Computed values

formula; symmetry; theory; result
monoclinic Sr5Fe4WO15; C2/m, no. 12; r²SCAN + SOC; "m_orb(W) for M ∥ [0.31 0 1] -0.001 μ_B; orbital moment μ_L of W with magnetisation parallel to [2 0 −3] -0.003 μ_B"
Fr2AlF6; Fm-3m; DFT (r2SCAN); "V_zz at the Fr nucleus -3.96 ×10²¹ V/m²; electric field gradient asymmetry η at the francium nucleus 0.00; V_zz at the Al nucleus 0.00 ×10²¹ V/m²; V_zz at the F nucleus -7.48 ×10²¹ V/m²; electric field gradient asymmetry η at the fluorine nucleus 0.73"